{"formula": "GeSb2SeTe3", "sg": "R3m", "case": "neutral Se vacancy, 28-atom cell, from the pure elements", "xc": "rev-vdW-DF2", "formation energy [eV]": 1.55}
{"formula": "Ru2Ni", "sg": "P-3m1", "xc": "GGA-PBEsol", "lattice constant a [Å]": 2.629, "lattice constant c [Å]": 6.299}
{"formula": "SrLa2P2Cl2", "sg": "Cc", "case": "neutral P interstitial, 28-atom cell, from the pure elements", "xc": "PET-OMat-S (machine-learned potential)", "formation energy [eV]": 1.19}
{"formula": "Hf4Zr4SiCN6", "sg": "P2/m", "xc": "MACE-MPA-0 (machine-learned potential)", "remark": "doubtful: the cell and its end members may not have kept one structure", "energy of mixing from Hf2Zr2CN3 and Hf2Zr2SiN3 in the R-3m structure [meV/atom]": 99.75}
{"formula": "rock-salt SnP", "case": "Ge replacing P, 1 in 16", "xc": "MS2", "remark": "doubtful: it includes the strain energy of another functional's geometry", "substitution energy [eV]": 0.29}
{"formula": "CrSi2(110)", "sg": "I4/mmm", "case": "6.5 Å film", "xc": "r²SCAN", "remark": "doubtful: it includes the strain energy of another functional's geometry", "surface energy [J/m2]": 2.17}
{"formula": "Zr4CN3", "sg": "C2/m", "case": "(010) surface, 8.1 Å film", "xc": "GGA-PBEsol", "density of states within about 0.2 eV of the Fermi level [states/eV per atom]": 0.399}
{"formula": "YNbSe4", "sg": "P2/m", "case": "two-dimensional (2D) nanosheet, 1 layer", "xc": "r²SCAN", "theoretical band gap [eV]": 0.00}